Task: estimate the r²SCAN molecular dynamics result for the recoil ejection of SiCl2 from the surface of Cl/Si(100) at a coverage of 8.5 nm⁻² (substrate initially bare with p(2×2) buckled dimers) (single trajectory, recoil energy 6.226 eV, whole SiCl2 group kicked along the outward surface normal, 2 Si–Si bonds to the surface, group's Si atom 3.57 Å below the topmost atom, 1.18 nm² cell, 0 K).
Answer: ΔE_pot at 401.81 fs 4.59 eV, ΔE_pot at 489.25 fs 4.47 eV and ΔE_pot at 572.72 fs 4.54 eV